## gaseous Cu(allyl), name: (allyl)copper
ωB97M-V//ωB97X-D3(BJ) results
remark: not checked against measurements
adiabatic electron affinity: 0.58 eV
VDE (anion): 0.62 eV

## gaseous MoCl3(NCMe)2, name: bis(acetonitrile)trichloromolybdenum
r2SCAN-D4//ωB97X-D3(BJ) results
remark: not checked against measurements; a ground state's spin is unsure; the ion may have a lower form
adiabatic EA with the anion optimized to a complex of weakly interacting fragments: 1.60 eV

## gaseous Ta(SH)3, name: tris(sulfanyl)tantalum
PBE0-D3(BJ)//ωB97X-D3(BJ) results
remark: not checked against measurements; a ground state's spin is unsure; the neutral has a lower form; this method's vertical and adiabatic electronic energies are in an impossible order, so at least one is poor
adiabatic EA (anion rearranges during geometry optimization): 3.35 eV

## gaseous La(SiMe3)Cl, name: chloro(trimethylsilyl)lanthanum
ωB97M-V//ωB97X-D3(BJ) results
remark: not checked against measurements
adiabatic electron affinity: 1.18 eV

## gaseous AlMe2(NC4H8), name: dimethyl(pyrrolidino)aluminium
PBE0-D3(BJ)//ωB97X-D3(BJ) results
remark: not checked against measurements; the ion is at best metastable
adiabatic electron affinity: -0.10 eV
VDE (anion): 0.57 eV

## gaseous W(CO)(N2), name: carbonyl(dinitrogen)tungsten
B2GP-PLYP-D3(BJ)//ωB97X-D3(BJ) results
remark: not checked against measurements; a ground state's spin is unsure; this method's vertical and adiabatic electronic energies are in an impossible order, so at least one is poor
adiabatic electron affinity: 1.99 eV

## gaseous Mo(PH3), name: (phosphine)molybdenum
r2SCAN-D4//ωB97X-D3(BJ) results
remark: not checked against measurements; a species has a lower, rearranged form
adiabatic EA with the anion optimized to a complex of weakly interacting fragments: 0.27 eV

## gaseous Hf(GeH3)(NMe2)3, name: tris(dimethylamido)(germyl)hafnium
r2SCAN-D4//ωB97X-D3(BJ) results
remark: not checked against measurements; the ion is at best metastable; a dipole-bound anion wouldn't show in this basis
adiabatic electron affinity: -0.09 eV